Task: estimate the DFT-HSE06 result for TlBiMo2O6 in Pmm2.
Answer: theoretical band gap 0.0 eV